Simulation summary

amorphous SiO2 with 4.1 OH groups per square nanometer, reaction O-H* + SiPh(OMe)3 → O-Si(OMe)3* + C6H6 (first ligand exchange), 1.45 nm² cell by r²SCAN+rVV10 (remark: one patch of a glass that a learned potential made) → transition-state interatomic distance of the H–C bond made in the reaction 1.14 Å, transition-state interatomic distance of the Si–O bond made in the reaction 2.40 Å, d(O–H) at the TS (bond cleaved) 1.70 Å, d(Si–C) at the TS (bond cleaved) 2.03 Å, lower bound on the imaginary mode frequency at the first-order saddle point 136 cm^-1
β-Si3N4(0001) terminated with 6.0 NH2 and 6.0 NH groups per nm², reaction N-H* + GaEt3 → N-GaEt2* + C2H6 (first ligand exchange), 1.50 nm² cell by r²SCAN+rVV10 → transition-state interatomic distance of the H–C bond made in the reaction 1.43 Å, transition-state interatomic distance of the Ga–N bond made in the reaction 2.01 Å, d(N–H) at the TS (bond cleaved) 1.34 Å, d(Ga–C) at the TS (bond cleaved) 2.26 Å, lower bound on the imaginary mode frequency at the first-order saddle point 1458 cm^-1
OH-covered Cu2O(100) (5.6 bridging OH per nm²), a model for native Cu oxide, reaction O-H* + RuCp2 → O-Ru(C5H5)* + CpH (RuCp2 = bis(cyclopentadienyl)ruthenium), 1.43 nm² cell by r²SCAN+rVV10 → d_TS(H–C) of the bond formed in the reaction 1.32 Å, d_TS(Ru–O) of the bond formed in the reaction 2.23 Å, d_TS(O–H) of the bond cleaved in the reaction 1.27 Å, minimum possible magnitude of the transition state's imaginary frequency 1087 cm^-1
amorphous HfO2 with 6.7 OH per nm², reaction O-H* + Ru(C6H6)(chd) → O-Ru(chd)(C6H6·H)* (Ru(C6H6)(chd) = (benzene)(1,3-cyclohexadiene)ruthenium), 1.19 nm² cell by r²SCAN+rVV10 (remark: one patch of a glass that a learned potential made) → d_TS(H–C) of the bond formed in the reaction 1.33 Å, d_TS(Ru–O) of the bond formed in the reaction 2.20 Å, d_TS(O–H) of the bond cleaved in the reaction 1.31 Å, minimum possible magnitude of the transition state's imaginary frequency 1149 cm^-1
adsorbate-free Ru(0001), reaction Ru(dmbd)(CO)3 → C9H9O3Ru* + H* (dissociative adsorption; dmbd = 2,3-dimethylbutadiene), 1.01 nm² cell by r²SCAN+rVV10 → d(H–C) at the TS (bond cleaved) 1.56 Å, lower bound on the imaginary mode frequency at the first-order saddle point 932 cm^-1
hydroxyl-covered α-Al2O3(0001) surface bearing 15.3 bridging OH groups nm⁻², reaction O-AlMe(OiPr)* + H2O → O-Al(OH)(OiPr)* + CH4 (co-reactant's ligand exchange; following O-H* + AlMe2(OiPr) → O-AlMe(OiPr)* + CH4; the grafted Al is bonded to one O and one OH of the surface), 1.37 nm² cell by r²SCAN+rVV10 → transition-state interatomic distance of the H–C bond made in the reaction 1.51 Å, transition-state interatomic distance of the Al–O bond made in the reaction 2.00 Å, d(O–H) at the TS (bond cleaved) 1.15 Å, d(Al–C) at the TS (bond cleaved) 2.21 Å, lower bound on the imaginary mode frequency at the first-order saddle point 874 cm^-1
hydroxylated monoclinic ZrO2(001), with 7.5 bridging OH per nm², reaction O-H* + AlMe2(OiPr) → O-AlMe(OiPr)* + CH4 (first ligand exchange), 1.07 nm² cell by r²SCAN+rVV10 → transition-state interatomic distance of the H–C bond made in the reaction 1.28 Å, transition-state interatomic distance of the Al–O bond made in the reaction 1.76 Å, d(O–H) at the TS (bond cleaved) 1.37 Å, d(Al–C) at the TS (bond cleaved) 2.16 Å, lower bound on the imaginary mode frequency at the first-order saddle point 765 cm^-1
H-terminated Si(100)-(2×1), one H per surface dimer atom, reaction Si-H* + Ru(PhEt)(Et-chd) → Si-Ru(Et-chd)(PhEt·H)* (Ru(PhEt)(Et-chd) = (1-ethyl-1,4-cyclohexadiene)(ethylbenzene)ruthenium), 1.18 nm² cell by r²SCAN+rVV10 (remark: crowded by its periodic images) → d_TS(H–C) of the bond formed in the reaction 1.67 Å, d_TS(Ru–Si) of the bond formed in the reaction 2.47 Å, d_TS(Si–H) of the bond cleaved in the reaction 2.57 Å, minimum possible magnitude of the transition state's imaginary frequency 689 cm^-1
hydroxylated bixbyite In2O3(111), with 3.4 bridging OH per nm², reaction O-H* + GaEt3 → O-GaEt2* + C2H6 (first ligand exchange), 1.78 nm² cell by r²SCAN+rVV10 → transition-state interatomic distance of the H–C bond made in the reaction 1.37 Å, transition-state interatomic distance of the Ga–O bond made in the reaction 3.15 Å, d(O–H) at the TS (bond cleaved) 1.29 Å, d(Ga–C) at the TS (bond cleaved) 2.29 Å, lower bound on the imaginary mode frequency at the first-order saddle point 1143 cm^-1
adsorbate-free Mo(110), reaction Et* + H* → C2H6 (ligand's removal by adsorbed hydrogen; following C2H6 → Et* + H*), 1.12 nm² cell by r²SCAN+rVV10 → transition-state interatomic distance of the H–C bond made in the reaction 1.51 Å, TS bond length r(H–Mo), shortest of 3 bonds broken in the reaction 1.97 Å, length of the longest of 3 scissile H–Mo bonds in the TS geometry 3.76 Å, TS bond length r(C–Mo), shortest of 4 bonds broken in the reaction 2.56 Å, length of the longest of 4 scissile C–Mo bonds in the TS geometry 3.54 Å, lower bound on the imaginary mode frequency at the first-order saddle point 944 cm^-1
NH2/H-terminated AlN(10-10) (one NH2 per surface Al, one H per surface N), reaction N-H* + GaMe3 → N-GaMe2* + CH4 (first ligand exchange), 0.93 nm² cell by r²SCAN+rVV10 → TS bond length of the new H-C bond 1.44 Å, TS bond length of the new Ga-N bond 1.93 Å, TS bond length of the scissile N-H bond 1.32 Å, TS bond length of the scissile Ga-C bond 2.23 Å, saddle-point imaginary-mode frequency (lower bound) 1154 cm^-1
amorphous Si2N2O with 1.7 NH2, 3.4 OH and 3.4 NH per nm², reaction O-H* + HfCp(NMe2)3 → O-Hf(NMe2)3* + CpH (HfCp(NMe2)3 = (cyclopentadienyl)tris(dimethylamido)hafnium), 1.18 nm² cell by r²SCAN+rVV10 (remark: one patch of a glass that a learned potential made; the slab has a lower form) → d_TS(H–C) of the bond formed in the reaction 1.29 Å, d_TS(Hf–O) of the bond formed in the reaction 2.24 Å, d_TS(O–H) of the bond cleaved in the reaction 1.35 Å, minimum possible magnitude of the transition state's imaginary frequency 717 cm^-1
hydroxylated (010) surface of β-Ga2O3 with terminal and bridging OH densities of 5.8 and 5.8 nm⁻², respectively, reaction O-H* + GaMe3 → O-GaMe2* + CH4 (first ligand exchange), 1.37 nm² cell by r²SCAN+rVV10 → transition-state interatomic distance of the H–C bond made in the reaction 1.40 Å, transition-state interatomic distance of the Ga–O bond made in the reaction 3.27 Å, d(O–H) at the TS (bond cleaved) 1.26 Å, d(Ga–C) at the TS (bond cleaved) 2.23 Å, lower bound on the imaginary mode frequency at the first-order saddle point 1112 cm^-1